formula  symmetry  case  theory  remark  result
SiC (silicon carbide)  Imm2  -4.5% equibiaxial strain in (001)  GGA-PBE  -  strain energy 55.56 meV atom⁻¹; half-trace of the in-plane stress tensor (compression negative) -18.17 GPa
MgZnTe2  P3m1  -0.8% biaxial strain in the (0001) plane  GGA-PBEsol  -  strain energy 1.031 meV atom⁻¹; half-trace of the in-plane stress tensor (compression negative) -0.633 GPa
Ru7Rh3  P-6m2  +4.5% shear strain between [1-100] and [0001]  CHGNet 0.3.0 (machine-learned potential)  -  strain energy 3.298 meV atom⁻¹; stress in shear 1.728 GPa
gamma-GaSe  R3m  -3% biaxial strain in the (0001) plane  PBE+D3(BJ)  -  strain energy 16.83 meV atom⁻¹; half-trace of the in-plane stress tensor (compression negative) -3.748 GPa
ordered ZnS0.8Te0.2  I-4m2  +0.5% equibiaxial strain in (001)  Stillinger-Weber (force field)  -  strain energy 0.443 meV atom⁻¹; half-trace of the in-plane stress tensor (compression negative) 0.654 GPa
Sn2Cu2Ni3Co  Pm  +2.4% equibiaxial strain in (010)  MACE-MPA-0 (machine-learned potential)  -  strain energy 10.23 meV atom⁻¹; half-trace of the in-plane stress tensor (compression negative) 4.791 GPa
YSc2AlN4  Cm  +1.5% biaxial strain in the (100) plane  PET-OMAD-S (machine-learned potential)  -  strain energy 6.371 meV atom⁻¹; half-trace of the in-plane stress tensor (compression negative) 5.912 GPa
InGa2AlO6  R3  -1.5% biaxial strain in the (0001) plane  WC  -  strain energy 6.577 meV atom⁻¹; half-trace of the in-plane stress tensor (compression negative) -6.981 GPa
InGa2BAs4  Pm  +2.4% equibiaxial strain in (001)  SevenNet-l3i5 (machine-learned potential)  -  strain energy 7.120 meV atom⁻¹; half-trace of the in-plane stress tensor (compression negative) 2.088 GPa
SnSi3  Fmm2  +5.4% shear strain between [100] and [001]  PET-MAD-S 1.6 (machine-learned potential)  -  strain energy 8.038 meV atom⁻¹; stress in shear 1.902 GPa
ordered WSe1.75Te0.25  P3m1  -4.5% equibiaxial strain in (0001)  GFN1-xTB (tight binding)  -  strain energy 54.01 meV atom⁻¹; half-trace of the in-plane stress tensor (compression negative) -11.24 GPa
CuAgAs2S2  Pmn2_1  -3% equibiaxial strain in (010)  SevenNet-0 (machine-learned potential)  -  strain energy 6.701 meV atom⁻¹; half-trace of the in-plane stress tensor (compression negative) -1.658 GPa
Sr3P4  Fdd2  +4.5% [001] uniaxial strain, lateral dimensions fixed  PET-OMAD-S (machine-learned potential)  -  strain energy 12.20 meV atom⁻¹; uniaxial tensile stress (negative in compression) 3.175 GPa
ordered Mg0.25Zn0.75O  Amm2  -1.2% strain applied along the [010] axis  GGA-PBEsol  -  strain energy 0.657 meV atom⁻¹; uniaxial tensile stress (negative in compression) -1.383 GPa
ordered Hf0.4Ti0.6N  R-3m  +2% equibiaxial strain in (0001)  CHGNet 0.3.0 (machine-learned potential)  -  strain energy 6.094 meV atom⁻¹; half-trace of the in-plane stress tensor (compression negative) 4.629 GPa
MnBaSb2  I4/mmm  ε_biax = +3% in the (001) plane, all other strains zero  MACE-MPA-0 (machine-learned potential)  -  strain energy 14.40 meV atom⁻¹; half-trace of the in-plane stress tensor (compression negative) 2.347 GPa
SiGe  Cm  +1.6% biaxial strain in the (010) plane  r2SCAN meta-GGA  -  strain energy 6.644 meV atom⁻¹; half-trace of the in-plane stress tensor (compression negative) 3.064 GPa
NiAuMg2  P4/mmm  +1% biaxial strain in the (110) plane, other dimensions held  PET-OMAD-S (machine-learned potential)  doubtful: it relaxed to a cell whose proportions differ from the given one's by over 8%  strain energy 1.843 meV atom⁻¹; half-trace of the in-plane stress tensor (compression negative) 1.869 GPa
ordered Ta0.5Nb0.5N  P-6  -1% equibiaxial strain in (0001)  GGA-PBEsol  -  strain energy 4.877 meV atom⁻¹; half-trace of the in-plane stress tensor (compression negative) -6.740 GPa
HfSnS2Se2  P3m1  -1.5% biaxial strain in the (0001) plane  PBE+D3(BJ)  -  strain energy 5.001 meV atom⁻¹; half-trace of the in-plane stress tensor (compression negative) -2.324 GPa
Cu2CaO2  I4_1/amd  strained +2.25% in shear between [110] and [001]  GGA-PBE  doubtful: the cell may not be fully relaxed  strain energy 0.240 meV atom⁻¹; stress in shear 0.422 GPa
calcite-type GaBO3  R-3c  +1.5% biaxial strain in the (0001) plane  PET-OMat-S (machine-learned potential)  -  strain energy 6.301 meV atom⁻¹; half-trace of the in-plane stress tensor (compression negative) 7.164 GPa
ordered Cd0.5Hg0.5Se  P-4m2  ε_biax = +1% in the (001) plane, all other strains zero  PET-OMAD-S (machine-learned potential)  -  strain energy 1.849 meV atom⁻¹; half-trace of the in-plane stress tensor (compression negative) 1.016 GPa
Pb4SSe3  R-3m  +1% uniaxial strain along [11-20]  SevenNet-0 (machine-learned potential)  -  strain energy 0.330 meV atom⁻¹; uniaxial tensile stress (negative in compression) 0.362 GPa